Task: estimate the DFT (PBEsol) result for lithium indium oxide (space group I41/amd) (-1.5% biaxial strain in the (001) plane).
Answer: cell length a 4.274 Å, unit-cell parameter c 9.524 Å, D_calc 5.870 g cm⁻³, average nearest-neighbor distance 2.145 Å, shortest center-to-vertex distance in the Li coordination polyhedron 2.145 Å and maximum first-shell bond length around lithium 2.562 Å
Experiment gives unstrained LiInO2 (tetragonal, α-LiFeO2 type, I41/amd) a = 4.316, c = 9.347 Å (X-ray diffraction).

Task: estimate the DFT (r2SCAN) result for Sr2NbWO6 (space group P4/m) (at 12 GPa).
Answer: cell length a 5.554 Å, unit-cell parameter c 3.957 Å, D_calc 7.455 g cm⁻³, average nearest-neighbor distance 2.106 Å, shortest center-to-vertex distance in the O coordination polyhedron 1.970 Å and maximum first-shell bond length around oxygen 1.982 Å

Q: What does rev-vdW-DF2 give for Sn5Cu3O8 (space group P4mm)?
A: The cell length a is 3.834 Å, the unit-cell parameter c is 17.98 Å, the D_calc is 5.730 g cm⁻³, the average nearest-neighbor distance is 2.118 Å, the shortest center-to-vertex distance in the O coordination polyhedron is 1.950 Å and the maximum first-shell bond length around oxygen is 2.262 Å.

Task: estimate the DFT (r2SCAN) result for Pt2Pd2GeSi3 (space group Pm).
Answer: cell length a 5.633 Å, length of lattice vector b 3.579 Å, unit-cell parameter c 6.075 Å, D_calc 10.30 g cm⁻³, average nearest-neighbor distance 2.438 Å and lattice angle β of the conventional cell 90.09 deg